Simulation summary

TaNiB2 [Pnma] | DFT (PBEsol) | net spin moment: 0.00 Bohr magnetons per atom